DFT results

crystal; system; theory; remark; result
layered hexagonal (held flat) GaN with Mg on 8.33% of the cation sites and Ti on 8.33% of the cation sites; clamped to the wurtzite phase's (0001) plane at -2% biaxial strain, one quasi-random Ga40Mg4Ti4N48 cell; DFT-LDA; not checked against measurements; relative energy (wurtzite film = 0) 572.7 meV per formula unit
reaction Al(C2H5)I* → AlI* + C2H5* on Al/Cu-terminated η2-CuAl(001) (axes b < c < a); -; harmonic transition-state theory on RPBE//rev-vdW-DF2; -; "200 °C forward rate constant, log10(k/s⁻¹) 4.4; 300 °C forward rate constant, log10(k/s⁻¹) 5.7; 400 °C forward rate constant, log10(k/s⁻¹) 6.7; log₁₀(k_−1/s⁻¹), reverse step, per site with θ = 1 for each reacting adsorbate, T = 300 °C 5.8"
clean Si0.5Ge0.5(100)-p(2×2) with buckled dimers; "S atom (in F3S; bonded to 3 F, and to Ge of the surface) of reacted SF6 (split into F3S (on Ge), F (on Ge) and 2 × F (on Si)), 0.82 nm⁻² coverage"; r2SCAN ΔSCF on r2SCAN+rVV10 geometries; "not checked against measurements; one random arrangement of the alloy; other products may be lower; less sure, as electrons probably drifted into a level that the hole pulls down"; "EB(S 2p3/2) − EB(S 2p3/2 of S bonded to 6 F in gas-phase SF6) -8.98 eV; final-state contribution to the S 2p3/2 core-level shift relative to S bonded to 6 F in gas-phase SF6 -3.11 eV"
cleavage of AlI3* into AlI2* + I* on an Al3Ti(110) slab terminated by Al and pre-covered by 8.6 CH3 per nm²; surface cell area 1.4 nm²; r2SCAN+rVV10//rev-vdW-DF2; "the same calculation in rev-vdW-DF2 missed its lab check on clean surfaces' barriers; the layer has a lower arrangement that the search missed; the layer is metastable; only an estimate, as no saddle converged"; "energy barrier for the surface reaction from the adsorbed initial state 3.01 eV; transition-state energy relative to the gas-phase reactant 2.06 eV"
amorphous In-Zn-O with In:Zn = 1:2; "O atom (of a hydroxyl; neighbours Zn at 2.00 Å (which has 4 O), In at 2.17 Å (6 O), In at 2.24 Å (6 O); H at 1.020 Å; 1.02 Å from the defect) at interstitial H (charge +1; as a hydroxyl; nearest metals Zn at 2.3 Å, Zn at 2.4 Å, In at 2.4 Å, Zn at 2.4 Å and In at 2.8 Å)"; LAK with a full core hole on r2SCAN geometries; "such values missed their lab check; a learned potential made the glass"; "shift in the O K-edge absorption threshold with respect to the same atom without the defect 1.89 eV; shift of the intensity-weighted mean energy of the O K-edge absorption vs. the same atom with the defect absent 1.36 eV"
amorphous Al2O3 on amorphous InGaZnO4; "In atom (bonded to 6 O at 2.08 to 2.41 Å; 2.8 Å from the defect's centre; 0.7 Å into the amorphous InGaZnO4 from the interface) at an O vacancy with added N (charge +5; 1.9 Å into the amorphous InGaZnO4 from the interface) in a stack"; HSE06 hybrid DFT; "one small model of the interface; includes a wider rearrangement of the stack; an unsure alignment; atoms move off their sites; the passivant doesn't stay bonded at the defect"; indium partial atomic charge (IAO scheme, ground state) 1.18 e
reaction SiH2I2* → SiH2I* + I* on Ni/Si-terminated NiSi(111) precovered with 1.9 (EtCp) per nm²; surface cell area 1.54 nm²; optB88-vdW//rev-vdW-DF2; not checked against measurements; reaction energy with each species adsorbed separately -1.53 eV
the reaction (CH3)2NNH2* → CH3N(CH2)NH2* + H* on Ir(111) precovered with 1.9 (Cp) per nm²; 1.61 nm² cell; r2SCAN+rVV10//rev-vdW-DF2; "the same calculation in rev-vdW-DF2 missed its lab check on clean surfaces' barriers; the layer has a lower arrangement that the search missed; any barrier to entering the layer is left out"; transition-state energy relative to the gas-phase reactant -0.86 eV